At the HSE06 level, Cu2 K1 Na1 Se1 Te1 (P-3m1) (2 + 2 superlattice) shows a ΔHf of -0.75 eV per atom. At the PBEsol level, Ca2 Cl6 Li1 Na1 (R3) (2 + 2 superlattice) shows a ΔHf of -2.20 eV per atom. According to TPSS, Hf1 Ir2 Ti1 (P4/mmm) (1 + 1 superlattice) has a ΔHf of -0.86 eV per atom. According to PBEsol, Co1 Ir1 W2 (Pmma) (2 + 2 superlattice) has a ΔHf of -0.12 eV per atom. At the LDA level, Cd1 Si1 Sr2 (Amm2) (remark: doubtful: it includes the strain energy of another functional's geometry) shows a ΔHf of -0.34 eV per atom. According to r2SCAN, Mg1 O4 Sr1 (C2) has a ΔHf of -1.87 eV per atom. According to PBEsol, Au1 In2 Sb1 Sn2 (P2/c) (2 + 2 superlattice) has a ΔHf of -0.05 eV per atom. At the r2SCAN level, O2 Si1 V1 (R-3m) shows a ΔHf of -1.84 eV per atom. According to LDA, C3 Mo4 (R-3m) has a ΔHf of -0.02 eV per atom. At the RPA@r2SCAN level, HfInN2 (P4/mmm) (1 + 1 superlattice) shows a ΔHf of -0.63 eV per atom. According to HSE06, Ag1 Au1 Ba4 F2 O4 (C2/m) has a ΔHf of -2.37 eV per atom. According to PBEsol, Bi2 Co1 Y1 (P4/nmm) has a ΔHf of -0.41 eV per atom. At the PET-OMAD-S (machine-learned potential) level, Nb1 Ta1 Ti6 (P21/m) (2 + 2 superlattice) (remark: doubtful: it relaxed to a cell whose proportions differ from the given one's by over 8%) shows a ΔHf of 0.05 eV per atom. At the PET-OMat-S (machine-learned potential) level, Mn4BC (P4/mcc) (1 + 1 superlattice) shows a ΔHf of -0.18 eV per atom. According to OFR2, Se1 Ta1 Te3 Zr1 (P3m1) (remark: doubtful: it includes the strain energy of another functional's geometry) has a ΔHf of -0.79 eV per atom. According to MS-B86bl, TiPt2Se3S3 (R3) (1 + 1 superlattice) (remark: doubtful: it includes the strain energy of another functional's geometry) has a ΔHf of -0.54 eV per atom.